Computed values

Q: What does r²SCAN+rVV10 give for a short-circuited W(110)/Hf0.5Zr0.5O2(001)/W(110) capacitor with a polar Pca2_1 film (8 cation planes thick, ordered alloy, bcc W strained to fit the film, abrupt single-domain model, polarization counted from cubic fluorite, with 1/2 O removed and 1/2 N added for each outermost cation at its top interface, polarized away from the top interface) (remark: not checked against measurements; includes any change in the interface's reconstruction)?
A: The energy change from the stoichiometric interface (relative to O2 and N2 at 0 K, uncorrected) is 1.98 eV per O replaced.

Task: estimate the LDA on r²SCAN+rVV10 geometries result for a shorted capacitor of polar (Pca21) Hf0.5Zr0.5O2 (001) between Mo(110) electrodes (8 cation planes thick, ordered alloy, bcc Mo strained to fit the film, abrupt single-domain model, polarization counted from cubic fluorite, with 1/2 O removed and 1/2 F added for each outermost cation at its top interface, polarized away from the top interface) (remark: not checked against measurements; includes any change in the interface's reconstruction).
Answer: energy change from the stoichiometric interface (relative to O2 and F2 at 0 K, uncorrected) 0.59 eV per O replaced

Q: What does PBEsol on r²SCAN+rVV10 geometries give for a short-circuited Ru(0001)/Hf0.5Zr0.5O2(111)/Ru(0001) capacitor with a polar Pca2_1 film (6 cation planes thick, ordered alloy, hcp Ru strained to fit the film, abrupt single-domain model, polarization counted from cubic fluorite, with 1/2 O removed and 1/2 F added for each outermost cation at its top interface, polarized toward the top interface) (remark: not checked against measurements; includes any change in the interface's reconstruction)?
A: The energy change from the stoichiometric interface (relative to O2 and F2 at 0 K, uncorrected) is -0.11 eV per O replaced.